{"compound": "clean Ru(0001)", "system": "S atom (in C6H13S; bonded to C, and to 3 Ru of the surface) of reacted HexSH (split into C6H13S (on Ru) and H (on Ru)), surface concentration Γ = 0.99 nm⁻²", "method": "PBEsol ΔSCF on r²SCAN+rVV10 geometries", "remark": "its lab check passed, but had no case like this; other products may be lower", "core-level S 2p3/2 binding energy (from the Fermi level, calibrated to one measured line) [eV]": 162.87}
{"compound": "Ir(111) with one fcc-bound O atom per four top-layer Ir atoms (2×2 periodicity)", "system": "S atom (bonded to H and C, and to Ir of the surface) of intact adsorbed MeSH, surface concentration Γ = 0.98 nm⁻²", "method": "r²SCAN ΔSCF on r²SCAN+rVV10 geometries", "remark": "its lab check passed, but had no case like this", "core-level S 2p3/2 binding energy (from the Fermi level, calibrated to one measured line) [eV]": 163.62}
{"compound": "low-cristobalite SiO2 (101) facet terminated by single silanols at 4.9/nm²", "system": "S atom (in a molecule with no bond to the surface; bonded to 3 O and C) of intact adsorbed MeSO3H, surface concentration Γ = 0.61 nm⁻²", "method": "PBEsol ΔSCF on r²SCAN+rVV10 geometries", "remark": "its lab check passed, but had no case like this", "core-level S 2p3/2 binding energy (from the vacuum level of the adsorbate-free surface, calibrated to one measured line) [eV]": 173.99}
{"compound": "clean TiN(100) surface", "system": "S atom (bonded to H and C, and to Ti of the surface) of intact adsorbed PhSH, surface concentration Γ = 0.86 nm⁻²", "method": "PBEsol ΔSCF on r²SCAN+rVV10 geometries", "remark": "its lab check passed, but had no case like this", "core-level S 2p3/2 binding energy (from the Fermi level, calibrated to one measured line) [eV]": 164.45}
{"compound": "amorphous HfO2 with 6.7 OH per nm²", "system": "S atom (in ClOS; bonded to O and Cl, and to O of the surface; accepting an H bond from O) of reacted SOCl2 (split into ClO2S (with O from the slab, on Hf) and Cl (on Hf)), coverage 0.84 per nm²", "method": "HSE06 ΔSCF on r²SCAN+rVV10 geometries", "remark": "its lab check passed, but had no case like this; one small patch, and a learned potential made the glass; other products may be lower; less sure, as electrons probably drifted into a level that the hole pulls down", "core-level S 2p3/2 binding energy (from the vacuum level of the adsorbate-free surface, calibrated to one measured line) [eV]": 171.79}
{"compound": "bare Si(100), with buckled dimers (p(2×2))", "system": "S atom (bonded to 2 C) of intact adsorbed thiophene, coverage 0.85 per nm²", "method": "PBEsol ΔSCF on r²SCAN+rVV10 geometries", "remark": "its lab check passed, but had no case like this", "core-level S 2p3/2 binding energy (from the vacuum level of the adsorbate-free surface, calibrated to one measured line) [eV]": 167.48}
{"compound": "O(2×1)/Mo(110) with threefold-hollow adsorption at θ_O = 0.5", "system": "S atom (bonded to H and C, and to 2 Mo of the surface) of intact adsorbed HexSH, surface concentration Γ = 0.89 nm⁻²", "method": "r²SCAN ΔSCF on r²SCAN+rVV10 geometries", "remark": "its lab check passed, but had no case like this; at best metastable, as a reacted form is lower", "core-level S 2p3/2 binding energy (from the Fermi level, calibrated to one measured line) [eV]": 163.90}
{"compound": "AlN(10-10), with one NH2 on each top Al and one H on each top N", "system": "S atom (in SH, which has no bond to the surface; bonded to H; accepting 5 H bonds from N) of reacted H2S (split into SH (with no bond to the surface) and H (on N)), coverage 1.08 per nm²", "method": "r²SCAN ΔSCF on r²SCAN+rVV10 geometries", "remark": "its lab check passed, but had no case like this; other products may be lower", "core-level S 2p3/2 binding energy (from the vacuum level of the adsorbate-free surface, calibrated to one measured line) [eV]": 164.78}
{"compound": "hydroxylated α-Al2O3(0001) surface with 15.3 bridging OH groups per nm²", "system": "S atom (in CH3O3S; bonded to 3 O and C; accepting 2 H bonds from O) of the adsorbed product of the step OH* + MeSO3H → O3SMe* + H2O, surface concentration Γ = 0.73 nm⁻²", "method": "PBEsol ΔSCF on r²SCAN+rVV10 geometries", "remark": "its lab check passed, but had no case like this; the product may have lower forms", "core-level S 2p3/2 binding energy (from the vacuum level of the adsorbate-free surface, calibrated to one measured line) [eV]": 172.41}
{"compound": "gaseous diethyl sulfide (Et2S)", "system": "S atom (bonded to 2 C), in the isolated-molecule limit", "method": "PBEsol ΔSCF on r²SCAN+rVV10 geometries", "core-level S 2p3/2 binding energy (from the vacuum level, calibrated to one measured line) [eV]": 168.53, "core-level S 2p3/2 binding-energy shift (relative to S bonded to 2 H in gaseous H2S) [eV]": -1.67}
{"compound": "clean RuAl(110) surface", "system": "S atom (in F3S; bonded to 3 F, and to Ru of the surface) of reacted SF6 (split into F3S (on Ru), 2 × F (on Al and Ru) and F (on Al)), surface concentration Γ = 1.00 nm⁻²", "method": "r²SCAN ΔSCF on r²SCAN+rVV10 geometries", "remark": "its lab check passed, but had no case like this; other products may be lower", "core-level S 2p3/2 binding energy (from the Fermi level, calibrated to one measured line) [eV]": 167.06}
{"compound": "clean Rh(111)", "system": "S atom (bonded to H and C, and to 2 Rh of the surface) of intact adsorbed BuSH, surface concentration Γ = 1.01 nm⁻²", "method": "r²SCAN ΔSCF on r²SCAN+rVV10 geometries", "remark": "its lab check passed, but had no case like this; at best metastable, as a reacted form is lower", "core-level S 2p3/2 binding energy (from the Fermi level, calibrated to one measured line) [eV]": 164.00}
{"compound": "bare Co(0001)", "system": "S atom (in C2H5S; bonded to C, and to 3 Co of the surface) of reacted EtSH (split into C2H5S (on Co) and H (on Co)), coverage 1.19 per nm²", "method": "PBEsol ΔSCF on r²SCAN+rVV10 geometries", "remark": "its lab check passed, but had no case like this; other products may be lower", "core-level S 2p3/2 binding energy (from the Fermi level, calibrated to one measured line) [eV]": 162.32}
{"compound": "OH-terminated m-ZrO2(-111) (4.5 bridging OH nm⁻²)", "system": "S atom (bonded to H and C, and to Zr of the surface; donating an H bond to O) of intact adsorbed EtSH, surface concentration Γ = 0.75 nm⁻²", "method": "HSE06 ΔSCF on r²SCAN+rVV10 geometries", "remark": "its lab check passed, but had no case like this; at best metastable, as a reacted form is lower", "core-level S 2p3/2 binding energy (from the vacuum level of the adsorbate-free surface, calibrated to one measured line) [eV]": 168.22}
{"compound": "bare zinc-blende ZnS(110)", "method": "r²SCAN ΔSCF on r²SCAN+rVV10 geometries", "remark": "its lab check passed, but had no case like this", "core-level S 2p3/2 binding energy (interior line, about 4 Å deep, from the vacuum level, calibrated to one measured line) [eV]": 167.08}
{"compound": "clean W(110)", "system": "S atom (bonded to 4 W of the surface) of reacted H2S (split into S (on W) and 2 × H (on W)), surface concentration Γ = 0.88 nm⁻²", "method": "r²SCAN ΔSCF on r²SCAN+rVV10 geometries", "remark": "its lab check passed, but had no case like this; other products may be lower", "core-level S 2p3/2 binding energy (from the Fermi level, calibrated to one measured line) [eV]": 161.85}